Calculated properties

cubic CsRbKSb (F-43m, no. 216) was studied in PET-OMat-S+D3(BJ) (machine-learned potential), where its lowest zone-centre optic mode frequency (negative when imaginary) equals 52.42 cm⁻¹.